When the reaction CHNH2* → NH2* + CH* on Si-terminated tetragonal MoSi2(112) is calculated with RPBE//rev-vdW-DF2 (remark: the surface itself rearranges), the energy barrier for the surface reaction from the adsorbed initial state is 0.78 eV.
When interstitial H in amorphous In-Ga-Zn-O with an In:Ga:Zn atomic ratio of 2:1:2 (161-atom sample no. 6, Fermi level at the conduction band minimum, against ½H2) is calculated with r2SCAN (remark: a learned potential made the glass; not checked against measurements), the formation energy of the most favorable site in the +1 charge state is -1.37 eV, the E_form at the most stable site (q = -1, hydride only for q = -1) is 1.05 eV and the ΔE_f of OH adjacent to two trapped electrons at its lowest-energy site (q = -1) is 0.05 eV.
When Al(EtCp) adsorbed on Al-terminated RuAl(100) is calculated with detailed balance with unit sticking on rev-vdW-DF2 (remark: this method missed its lab check on binding energies), the base-10 logarithm of the desorption rate constant in s⁻¹ at 200 °C is 8.0, the base-10 logarithm of the desorption rate constant in s⁻¹ at 300 °C is 9.7 and the base-10 logarithm of the desorption rate constant in s⁻¹ at 400 °C is 10.8.
When threefold-coordinated Si atom bonded to two Si and one O, close to the interface of HfO2/SiO2 on Si(001) (0.5 Å into the Si from interface 4, the lower (001) face of Si against SiO2, total charge 0, reaction: Si-H + H2O → Si-OH + H2) is calculated with r2SCAN+rVV10 + transition-state theory with a kT/h prefactor (remark: one path at one site in one model; more than one step, with one saddle converged; not checked against measurements), the base-10 logarithm of the zero-point-corrected forward rate in s⁻¹ at 125 °C is -16.0 and the base-10 logarithm of the zero-point-corrected forward rate in s⁻¹ at 400 °C is -3.9.
We ran HSE06-D3(BJ)//r2SCAN+rVV10 on the reaction N-H* + Ru(tmm)(CO)3 → N-Ru(CO)3(tmm·H)* (Ru(tmm)(CO)3 = tricarbonyl(trimethylenemethane)ruthenium) on a-Si3N4 with 4.3 NH2/nm² and 4.3 NH/nm² (1.16 nm² cell) (remark: r2SCAN+rVV10 missed its lab check on barriers; its edge-sharing tetrahedra may be unusually reactive; one patch of a glass that a learned potential made; the adsorbed and transition states count from slightly different forms of the surface; the reference surface relaxed to a lower form; the saddle may be that of another motion; the slab has a lower form) and found that its ΔE‡ (from the adsorbed state) is 1.11 eV.
When a free-standing (100) film of 2 cation layers cut from body-centred tetragonal (P42/mnm) GaN (indexed on a 5.5 × 5.5 × 3.2 Å cell, bare) is calculated with r2SCAN+rVV10 (remark: not checked against measurements), the surface energy σ (mean of both faces) is 1.3 J/m2, the total energy with respect to the bulk wurtzite structure (space group P63mc) is 858.2 meV per cation, the energy of the crystal that it was cut from relative to the bulk wurtzite (P63mc) phase is 125.9 meV per cation and the abs(E_vac(top face) − E_vac(bottom face)) is 0.00 eV.
When the reaction [C4H10O3P]* + Mo(CO)6 → [C4H10O3P]Mo(CO)5* + CO at a full inhibitor layer of butylphosphonic acid (bound by BuPO3H2 + OH* → PC4H10O3* + H2O; 3.4 per nm²) on amorphous SiO2 with 4.1 OH/nm² (1.45 nm² cell) is calculated with optB88-vdW//r2SCAN+rVV10 (remark: not checked against measurements; one patch of a glass that a learned potential made; the separated products may be too high; the slab has a lower form), the E(separated products) − E(separated reactants) is 0.33 eV.
When [WO3(O2)]2- + H2O2 = [WO(O2)2(OH)2]2- (aqueous) (ligand, in any protonation state: peroxide) is calculated with ωB97M-V/SMD//B3LYP-D4 with 12 explicit outer waters (remark: not checked against measurements, and ωB97M-V/SMD's mean absolute error on binding constants is 1.8 log units), the log10 equilibrium constant (25 °C) is 3.7 and the standard reaction Gibbs energy at 25 °C is -21.0 kJ/mol.
When hydroxylated α-Al2O3(0001) (15.3 bridging OH per nm²) with adsorbed O2 (coverage 0.73 per nm², intact) is calculated with r2SCAN+rVV10, the net Bader charge of the adsorbate is -0.01 e, the adsorption-induced vacuum level shift is 0.01 eV and the adsorbate magnetic moment, Hirshfeld spin analysis, magnitude is 1.98 Bohr magnetons.
We ran r2SCAN on Zr-doped tetragonal HfO2 (P42/nmc, 50% cation substitution) with dopants sequentially filling adjacent cation planes perpendicular to the a axis of the polar phase (stress-free, Hf16Zr16O64 cell) and found that its shortest edge length of the pseudo-cubic unit cell is 5.075 Å, its intermediate pseudo-cubic cell parameter is 5.075 Å and its long-axis lattice parameter of the pseudocubic cell is 5.213 Å.
When a Ga atom (with a share of the trapped electrons; neighbours O at 1.92, 2.07 and 2.16 Å; H at 1.70 Å; nearest metal Ga at 2.54 Å; 1.17 Å from the defect) at an O vacancy holding one H (charge -1; as H on metal; the missing O was bonded to 2 Ga and 1 Zn; nearest metals Ga at 1.2 Å, Ga at 1.8 Å, Zn at 2.5 Å, Ga at 3.3 Å and Ga at 3.3 Å) in amorphous GaZnO_x (Ga/Zn = 5/1) is calculated with r2SCAN (remark: a learned potential made the glass; metals trap two of the electrons, and in HSE06 such forms are almost never as stable as charge +1), the gain ΔN_s in sphere-integrated s-state occupation, referenced to the same atom in the defect-free system is 0.10.
When chlorine incorporated on the fluorine sublattice (ClF) in rutile MgF2 is calculated with r2SCAN, the chlorine Bader net charge at a total defect charge of +2 is 0.41 e, the chlorine Bader net charge at a total defect charge of +1 is -0.18 e and the chlorine Bader net charge at a total defect charge of 0 is -0.83 e.